HfNF (space group P21/c) by DFT-r2SCAN → Pugh's ratio B/G 2.55, longitudinal wave speed cL 5.02 km s⁻¹, transverse acoustic velocity 2.55 km s⁻¹, average acoustic velocity 2.85 km s⁻¹, Debye temperature TD 367 K, minimum phonon thermal conductivity 1.1 W/(m K)
Sc2Ru12P7 (space group P-6) by DFT-r2SCAN → intraband plasma frequency 2.01 eV, root-mean-square Fermi velocity 2.07 ×10⁵ m/s, λ × ρ0 27.5 ×10⁻¹⁶ Ω m², ħω_p,min 1.35 eV, maximum plasma frequency 2.91 eV, figure of merit ρλ along the optimal transport axis 14.0 ×10⁻¹⁶ Ω m²
Mg2Rh3O8 (space group C2/m) by DFT-r2SCAN → compression modulus 134 GPa
Sr3Ag4Al2 (space group C2/m) by DFT-r2SCAN (remark: metallic, and in good metals electrons carry most of the heat) → Pugh's ratio B/G 2.50, longitudinal wave speed cL 3.45 km s⁻¹, transverse acoustic velocity 1.76 km s⁻¹, average acoustic velocity 1.97 km s⁻¹, Debye temperature TD 198 K, minimum phonon thermal conductivity 0.44 W/(m K)
MnCo2ZnC (space group P4/mmm) by DFT-r2SCAN → intraband plasma frequency 4.20 eV, root-mean-square Fermi velocity 3.39 ×10⁵ m/s, λ × ρ0 10.7 ×10⁻¹⁶ Ω m², ħω_p,min 3.29 eV, maximum plasma frequency 5.61 eV, figure of merit ρλ along the optimal transport axis 5.27 ×10⁻¹⁶ Ω m²
RaYb2CoO5 (space group Immm) by r2SCAN+U → average QTAIM charge of Ra 1.57 e, average QTAIM charge of Yb 2.10 e, average QTAIM charge of Co 1.32 e, average QTAIM charge of O -1.42 e
RbKAs2O6 (space group C2/c) by DFT-r2SCAN → average atomic basin volume of rubidium from Bader analysis 25.1 Å3, average atomic basin volume of potassium from Bader analysis 18.8 Å3, average atomic basin volume of arsenic from Bader analysis 8.6 Å3, average atomic basin volume of oxygen from Bader analysis 17.7 Å3
Y2NiPt4Al3 (space group P-4m2) by DFT-r2SCAN (remark: metallic, and in good metals electrons carry most of the heat) → Pugh's ratio B/G 3.59, longitudinal wave speed cL 4.39 km s⁻¹, transverse acoustic velocity 1.98 km s⁻¹, average acoustic velocity 2.23 km s⁻¹, Debye temperature TD 255 K, minimum phonon thermal conductivity 0.68 W/(m K)